DFT results

PBE predicts that ordered Ge0.25Si0.75C (No. 156) has a ΔH_mix relative to Ge5Si3 (P3m1) and C5Si3 (P3m1) of -142.8 meV per atom.

PBE predicts that Ge2C3Si3 (No. 156) (remark: doubtful: the cell and its end members may not have kept one structure) has a ΔH_mix relative to Ge5Si3 (P3m1) and C5Si3 (P3m1) of 79.16 meV per atom.